Computed values

With r2SCAN, we obtain for CoAl2S4 [Fd-3m, #227] an E_f of -1.05 eV per atom.

Calculations on ZrTi2Nb [Pmma, #51] with r2SCAN yield an E_f of 0.05 eV per atom.

With r2SCAN, we obtain for SrAlSi [I41md, #109] an E_f of -0.42 eV per atom.

With r2SCAN+U+rVV10, we obtain for RbCrCl3 [P-1, #2] an E_f of -1.75 eV per atom.

With r2SCAN+rVV10, we obtain for Sr2SiS4 [Pnma] an E_f of -1.80 eV per atom.

Calculations on C21H14O2S [P21, #4] with r2SCAN+rVV10 yield an E_f of -0.05 eV per atom.

Calculations on Mg2Pd5ZnB2 [P4/mbm, #127] with r2SCAN yield an E_f of -0.47 eV per atom.

With r2SCAN+rVV10, we obtain for Rb6MgS4 [P63mc, #186] an E_f of -1.38 eV per atom.

With r2SCAN, we obtain for Sc2Ni3Si [R-3m, #166] an E_f of -0.71 eV per atom.

Calculations on Ti2TeS2 [P21/m, #11] with r2SCAN yield an E_f of -1.36 eV per atom.

Calculations on ScRh6In5 [Cmmm, #65] with r2SCAN yield an E_f of -0.66 eV per atom.

Calculations on Sr5Ca4 [I4/mmm, #139] with r2SCAN yield an E_f of 0.02 eV per atom.

Calculations on Ca2AuZn2 [C2/m] with r2SCAN yield an E_f of -0.49 eV per atom.

With r2SCAN, we obtain for Ca3Zn9In2 [Immm, #71] an E_f of -0.28 eV per atom.

With r2SCAN, we obtain for ZrPdPt4 [C2/m, #12] an E_f of -0.68 eV per atom.

Calculations on Ti4MnRu5 [P4/mmm, #123] with r2SCAN yield an E_f of -0.69 eV per atom.

Calculations on RbNa2RhH6 [P-3m1] with r2SCAN yield an E_f of -0.37 eV per atom.

With r2SCAN+rVV10, we obtain for Ba7BiSb2O2 [I4/mmm] an E_f of -1.78 eV per atom.

With r2SCAN, we obtain for MgV4Se8 [C2/m, #12] an E_f of -0.99 eV per atom.

Calculations on Ti6CBi [R-3m, #166] with r2SCAN yield an E_f of -0.32 eV per atom.

Calculations on Rb4La3YS8 [R-3m, #166] with r2SCAN+rVV10 yield an E_f of -2.18 eV per atom.

With r2SCAN+U, we obtain for Ca3Fe4Mo6O24 [P-1, #2] an E_f of -2.13 eV per atom.

Calculations on Cs3Pb2PaTe6 [C2/m, #12] with r2SCAN+rVV10 yield an E_f of -1.03 eV per atom.

With r2SCAN, we obtain for InTiSe2 [P-6m2] an E_f of -0.92 eV per atom.